Simulation summary

formula	space group	system	method	remark	result
Nb5Se4	No. 87	-	GGA-PBEsol	-	mean density of states in a window of roughly ±0.2 eV centred on EF 0.534 states/eV per atom
CaLa2O2(101)	No. 139	12.0 Å slab	HSE12	-	mean density of states in a window of roughly ±0.2 eV centred on EF 0.446 states/eV per atom
Ti2Ga3(100)	No. 83	15.5 Å slab	GGA-PBEsol	-	mean density of states in a window of roughly ±0.2 eV centred on EF 0.609 states/eV per atom
Zr4Al	No. 87	-	GGA-PBEsol	-	mean density of states in a window of roughly ±0.2 eV centred on EF 1.234 states/eV per atom; polycrystalline shear modulus in the Voigt-Reuss-Hill approximation 38.58 GPa; VRH Young's modulus 102.6 GPa; elastic stiffness coefficient c11 137.9 GPa; elastic stiffness coefficient c12 84.16 GPa; elastic stiffness coefficient c13 84.57 GPa
Pt2SnBi(11-20)	No. 187	4.2 Å slab	optB86b-vdW	doubtful	mean density of states in a window of roughly ±0.2 eV centred on EF 0.310 states/eV per atom
Sc4Pd2Ag(0001)	No. 166	7.4 Å slab	MGGAC	-	mean density of states in a window of roughly ±0.2 eV centred on EF 0.711 states/eV per atom
RuIn3(100)	No. 62	10.9 Å slab	r²SCAN	-	mean density of states in a window of roughly ±0.2 eV centred on EF 0.497 states/eV per atom
MgLaPd	No. 189	-	r²SCAN+SOC	-	mean density of states in a window of roughly ±0.2 eV centred on EF 0.704 states/eV per atom
Ta4Nb5(10-10)	No. 164	8.0 Å slab	HSE	-	mean density of states in a window of roughly ±0.2 eV centred on EF 0.950 states/eV per atom
MgAg3Ga3(10-11)	No. 166	12.6 Å slab	GGA-PBEsol	doubtful	mean density of states in a window of roughly ±0.2 eV centred on EF 0.273 states/eV per atom
TaPd2	I4/mmm	(001) surface, 12.5 Å film	HSE	-	mean density of states in a window of roughly ±0.2 eV centred on EF 0.406 states/eV per atom
Ag4Cu5	P-1	(001) surface, 5.8 Å film	r²SCAN	doubtful	mean density of states in a window of roughly ±0.2 eV centred on EF 0.274 states/eV per atom